First-principles data

Task: estimate the r2SCAN meta-GGA result for BGaO4Sr (Pnma).
Answer: effective mass of electrons 0.44 mₑ

Q: What does r²SCAN+D3(BJ) give for C10H24P2O4 (C2/m) (+2% uniaxial strain along [001]) (remark: doubtful)?
A: The effective mass of electrons is 1.93 mₑ.

Q: What does r2SCAN meta-GGA give for KAg3CdC6N6 (P312) (+1.5% biaxial strain in the (0001) plane)?
A: The effective mass of electrons is 0.59 mₑ.

Task: estimate the WC result for GeO6SiSn (P1) ((010) biaxial strain, ε_∥ = +2.4%, ε_⊥ = 0).
Answer: effective mass of electrons 0.51 mₑ

Q: What does TASK give for BaS4SrZr (I4mm) (remark: doubtful)?
A: The effective mass of electrons is 0.30 mₑ.

Task: estimate the BEEF-vdW result for NbO4Rb3 (I-42m).
Answer: effective mass of electrons 0.61 mₑ

Task: estimate the mBJ result for Cd2SSe2Zn (Cmc21) (under uniaxial strain of +1.2% in the [100] direction).
Answer: effective mass of electrons 0.20 mₑ

Task: estimate the BLYP result for MgS4Se2Zn5 (P3m1) (under 1 GPa).
Answer: effective mass of electrons 0.17 mₑ

Task: estimate the TASK result for BaO3Zn2 (Immm).
Answer: effective mass of electrons 0.35 mₑ

Q: What does optPBE-vdW give for Br3F (Cmc21)?
A: The effective mass of electrons is 0.68 mₑ.

Q: What does DFT (PBEsol) give for Cs3O2PS2 (Imm2)?
A: The effective mass of electrons is 0.40 mₑ.

Q: What does DFT (PBEsol) give for In2Ge2O7 (indium digermanate) (Fd-3m) (ε_biax = +1.5% in the (111) plane)?
A: The effective mass of electrons is 0.18 mₑ.